Calculated properties

Calculations on the gas-phase protolysis TiCpCl3 + HCl → TiCl4 + CpH with r2SCAN-D4//ωB97X-D3(BJ) (remark: the same calculation in ωB97M-V missed its lab check on transition metals' reaction enthalpies) yield a reaction enthalpy at 298 K of 18.2 kJ/mol.

With ωB97M-V//ωB97X-D3(BJ), we obtain for the gas-phase protolysis W((CH3)3CN)2(N(CH3)2)2 + HCOOH → W((CH3)3CN)2(N(CH3)2)(HCOO) + HN(CH3)2 (remark: this method missed its lab check on transition metals' reaction enthalpies) a reaction enthalpy at 298 K of -37.6 kJ/mol, a Gibbs energy of reaction at 100 °C and 1 bar of -36.0 kJ/mol, a Gibbs energy of reaction at 200 °C and 1 bar of -36.0 kJ/mol, a Gibbs energy of reaction at 300 °C and 1 bar of -36.2 kJ/mol and a Gibbs energy of reaction at 400 °C and 1 bar of -36.3 kJ/mol.

With CCSD(T)//ωB97X-D3(BJ), we obtain for the gas-phase ligand exchange SnHCl + BH3 → SnH2 + BH2Cl (remark: not checked against measurements) a reaction enthalpy at 298 K of 36.9 kJ/mol.

Calculations on the gas-phase reaction Ru(acac)2(CO) + cyclo[NHSiH2NHSiH2] → RuH(cyclo[NSiH2NHSiH2])(acac)2(CO) (second reactant: a molecular model of a silazane ring of two Si; surface modeled: silicon nitride; acac: acetylacetonate) with PW6B95-D3(BJ)//ωB97X-D3(BJ) (remark: not checked against measurements; the pair has a much lower bound form, so the molecule may stay on the site instead; the product's new H bridges the metal and a ligand's carbon; a structure keeps a stray imaginary mode; a species has a lower, rearranged form; the path may end in a higher isomer of the product) yield a reaction enthalpy at 298 K of 91.0 kJ/mol.

With r2SCAN-D4//ωB97X-D3(BJ), we obtain for the gas-phase oxidative addition of CH4 to Ni(PF3)3 to form NiH(CH3)(PF3)3 (remark: the same calculation in ωB97M-V missed its lab check on transition metals' reaction enthalpies; a species has a lower, rearranged form) a reaction enthalpy at 298 K of 51.3 kJ/mol.

Calculations on the gas-phase proton-transfer reaction AlHF2 + H2 → AlH2F + HF with PW6B95-D3(BJ)//ωB97X-D3(BJ) yield a reaction enthalpy at 298 K of 174.4 kJ/mol.

With PBE0-D3(BJ)//ωB97X-D3(BJ), we obtain for gas-phase Ir(acac)(CO)2 + PH3 → Ir(PH2)(CO)2 + Hacac (Hacac: acetylacetone (enol), acac: acetylacetonate) (remark: the same calculation in ωB97M-V missed its lab check on transition metals' reaction enthalpies) a reaction enthalpy at 298 K of 127.5 kJ/mol.

Calculations on the gas-phase ligand exchange WO2Cl2 + Al(C2H5)3 → WO2(C2H5)Cl + Al(C2H5)2Cl with r2SCAN-D4//ωB97X-D3(BJ) (remark: not checked against measurements) yield a reaction enthalpy at 298 K of -63.6 kJ/mol.

Calculations on the vapor-phase conversion of SiH2Cl2 and GeH3 into SiH2Cl and GeH3Cl by an abstraction mechanism with PBE0-D3(BJ)//ωB97X-D3(BJ) yield a reaction enthalpy at 298 K of 48.1 kJ/mol.

Calculations on the gas-phase protolysis Rh(C2H4)2Cp + CH3CH2OH → Rh(CH3CH2O)(C2H4)2 + CpH with PW6B95-D3(BJ)//ωB97X-D3(BJ) (remark: the same calculation in ωB97M-V missed its lab check on transition metals' reaction enthalpies) yield a reaction enthalpy at 298 K of 163.3 kJ/mol.

Calculations on the gas-phase proton-transfer reaction Hf(NH2)I3 + NH3 → Hf(NH2)2I2 + HI with PW6B95-D3(BJ)//ωB97X-D3(BJ) (remark: the same calculation in ωB97M-V missed its lab check on transition metals' reaction enthalpies) yield a reaction enthalpy at 298 K of 71.2 kJ/mol.

With ωB97M-V//ωB97X-D3(BJ), we obtain for the gas-phase proton-transfer reaction VCl4 + HCOOH → V(HCOO)Cl3 + HCl (remark: this method missed its lab check on transition metals' reaction enthalpies) a reaction enthalpy at 298 K of 17.4 kJ/mol, a Gibbs energy of reaction at 100 °C and 1 bar of 22.5 kJ/mol, a Gibbs energy of reaction at 200 °C and 1 bar of 23.6 kJ/mol, a Gibbs energy of reaction at 300 °C and 1 bar of 24.5 kJ/mol and a Gibbs energy of reaction at 400 °C and 1 bar of 25.3 kJ/mol.

Calculations on the vapor-phase conversion of HfHCl3 and BH3 into HfH2Cl2 and BH2Cl by exchange of ligands with ωB97M-V//ωB97X-D3(BJ) (remark: not checked against measurements) yield a reaction enthalpy at 298 K of 109.2 kJ/mol, a Gibbs energy of reaction at 100 °C and 1 bar of 101.8 kJ/mol, a Gibbs energy of reaction at 200 °C and 1 bar of 99.5 kJ/mol, a Gibbs energy of reaction at 300 °C and 1 bar of 97.1 kJ/mol and a Gibbs energy of reaction at 400 °C and 1 bar of 94.6 kJ/mol.

Calculations on the vapor-phase conversion of HfI4 and Ga(CH3)3 into Hf(CH3)I3 and Ga(CH3)2I by exchange of ligands with PBE0-D3(BJ)//ωB97X-D3(BJ) (remark: not checked against measurements) yield a reaction enthalpy at 298 K of 14.2 kJ/mol.

With PW6B95-D3(BJ)//ωB97X-D3(BJ), we obtain for the gas-phase addition reaction of WOF4 with HBr giving W(OH)BrF4 (remark: not checked against measurements) a reaction enthalpy at 298 K of -2.0 kJ/mol.

Calculations on the gas-phase reaction of ScBr3 with Al(N(CH3)2)3 giving Sc(N(CH3)2)Br2 and Al(N(CH3)2)2Br by ligand exchange with PW6B95-D3(BJ)//ωB97X-D3(BJ) (remark: not checked against measurements) yield a reaction enthalpy at 298 K of -3.1 kJ/mol.

Calculations on the gas-phase proton-transfer reaction B(CH3)(NH2)2 + NH3 → B(NH2)3 + CH4 with PBE0-D3(BJ)//ωB97X-D3(BJ) yield a reaction enthalpy at 298 K of -70.7 kJ/mol.

With ωB97M-V//ωB97X-D3(BJ), we obtain for the gas-phase oxidative addition Ir(C2H4)Cp + N2H4 → Ir(C2H4)(NH2)2Cp (remark: this method missed its lab check on transition metals' reaction enthalpies) a reaction enthalpy at 298 K of -159.8 kJ/mol, a Gibbs energy of reaction at 100 °C and 1 bar of -93.5 kJ/mol, a Gibbs energy of reaction at 200 °C and 1 bar of -76.2 kJ/mol, a Gibbs energy of reaction at 300 °C and 1 bar of -59.3 kJ/mol and a Gibbs energy of reaction at 400 °C and 1 bar of -42.7 kJ/mol.

With PBE0-D3(BJ)//ωB97X-D3(BJ), we obtain for the reaction of gaseous Mo(CH2CHCH2)Cp(CO)2 with BCl3 to give MoCpCl(CO)2 and BCl2CH2CHCH2 (remark: not checked against measurements) a reaction enthalpy at 298 K of 86.3 kJ/mol.

With CCSD(T)//ωB97X-D3(BJ), we obtain for the gas-phase proton-transfer reaction SiH2Cl2 + CH3C(O)OH → SiHCl2OC(CH3)(O) + H2 a reaction enthalpy at 298 K of -85.2 kJ/mol.

With r2SCAN-D4//ωB97X-D3(BJ), we obtain for the gas-phase addition reaction of MoOCl4 with HBr giving Mo(OH)BrCl4 (remark: not checked against measurements) a reaction enthalpy at 298 K of 53.1 kJ/mol.

With ωB97M-V//ωB97X-D3(BJ), we obtain for the gas-phase ligand exchange via proton transfer RhH(CO)4 + CH3C(O)OH → Rh(CH3C(O)O)(CO)4 + H2 (remark: this method missed its lab check on transition metals' reaction enthalpies) a reaction enthalpy at 298 K of 54.0 kJ/mol, a Gibbs energy of reaction at 100 °C and 1 bar of 71.5 kJ/mol, a Gibbs energy of reaction at 200 °C and 1 bar of 76.4 kJ/mol, a Gibbs energy of reaction at 300 °C and 1 bar of 81.1 kJ/mol and a Gibbs energy of reaction at 400 °C and 1 bar of 85.6 kJ/mol.

With r2SCAN-D4//ωB97X-D3(BJ), we obtain for MoO2F2 + Si2Cl6 → MoO2(SiCl3)F + SiCl3F (silylation, gas phase) (remark: not checked against measurements; a species has a lower, rearranged form) a reaction enthalpy at 298 K of -13.7 kJ/mol.

Calculations on the gas-phase reaction Ir(hfac)(CO)2 + CH4 → IrH(hfac)(CH3)(CO)2 (hfac: hexafluoroacetylacetonate) with ωB97M-V//ωB97X-D3(BJ) (remark: this method missed its lab check on transition metals' reaction enthalpies) yield a reaction enthalpy at 298 K of 39.7 kJ/mol, a Gibbs energy of reaction at 100 °C and 1 bar of 90.3 kJ/mol, a Gibbs energy of reaction at 200 °C and 1 bar of 104.1 kJ/mol, a Gibbs energy of reaction at 300 °C and 1 bar of 117.7 kJ/mol and a Gibbs energy of reaction at 400 °C and 1 bar of 131.1 kJ/mol.